crystal, case, theory, remark, surface energy [J/m²]
double perovskite IrFeCa2O6, (110) slab, DFT-r2SCAN, may be polar, 1.37